DFT results

Formula & Symmetry & lab value & Method & Remark & Result \\
\hline
Ga2Te5 & I4/m & a = 7.913, c = 6.848 Å (tetragonal) & DFT-r2SCAN & - & lattice constant a 8.145 Å; lattice constant c 6.917 Å \\
Mn & I-43m & a = 8.914 Å (α, cubic, 293 K) & DFT-PBEsol & doubtful & lattice constant a 8.486 Å \\